Computed values

compound	symmetry	system	theory	result
Pb2Se5	#1	valence-band holes	HSE06+SOC	Seebeck coefficient (1e+18 cm⁻³ doping, 900 K) -120 uV/K; Seebeck coefficient (1e+19 cm⁻³ doping, 900 K) 314 uV/K; Seebeck coefficient (1e+20 cm⁻³ doping, 900 K) 278 uV/K; Seebeck coefficient (1e+21 cm⁻³ doping, 900 K) 129 uV/K
GaAgSiSe4	#82	-	r2SCAN+rVV10	Ag phonon band center 79 cm⁻¹; Ga phonon band center 176 cm⁻¹; Si phonon band center 360 cm⁻¹; Se phonon band center 152 cm⁻¹